Calculated properties

At the r2SCAN level, ScZrMnCo3 (R3m) shows a bulk modulus of 131 GPa. According to r²SCAN+rVV10, AgPt2Se3 (P-3m1) has a bulk modulus of 72 GPa. According to r2SCAN, Y2NiGe (Amm2) has a bulk modulus of 82 GPa. At the r2SCAN level, CoIn8V7O32 (Fmm2) shows a bulk modulus of 87 GPa.